DFT results

When CdP2 (tetragonal) is measured, the electronic permittivity is 8.1 (single crystal, in the basal plane, 300 K, infrared reflectivity oscillator fit). With revPBE, we obtain for tetragonal cadmium diphosphide an electronic permittivity of 9.69.